Computed values

ordered Hf0.5Ti0.5MoN [Pm, monoclinic], point defect B_i⁰, supercell of 24 atoms by SCAN -> mean density of states in a window of roughly ±0.4 eV centred on EF 0.445 states/eV per atom
calcium, (0001) surface slab, roughly 13 Å in thickness, outermost Ca sites occupied by Cd by HISS+SOC -> mean density of states in a window of roughly ±0.2 eV centred on EF 0.704 states/eV per atom
ordered MgGe0.5Si0.5O3 [P21/c, monoclinic] by DFT (PBEsol) -> heat of formation -2.44 eV atom⁻¹
platinum cobalt oxide (PtCoO2) [R-3m, rhombohedral], point defect Ga_Pt, 1 out of 7 by OFR2 (remark: doubtful: it includes the strain energy of another functional's geometry) -> energy of substitution -1.39 eV
ordered Hf0.5Zr0.5Ge [R-3m, rhombohedral], point defect V_Ge⁰, 52-atom supercell, elemental reference states by r2SCAN meta-GGA -> formation enthalpy 2.64 eV
intermetallic Pt4NiAu [P4/mmm, tetragonal] by EAM (force field) -> bulk modulus K 217 GPa
Rb2CuF5 [P4/mmm], Cl substituting for F (5-fold site), 1 in 20 by r2SCAN meta-GGA -> energy of substitution 2.31 eV
ordered ZnSe0.2Te0.8 [Cm, monoclinic] by HSE06 hybrid DFT -> calculated bandgap 2.12 eV